First-principles data

Mn2CoPd in P4/mmm; r²SCAN; reflectivity (450 nm): 47 %; reflectivity (550 nm): 44 %; reflectivity (633 nm): 48 %; reflectivity (650 nm): 49 %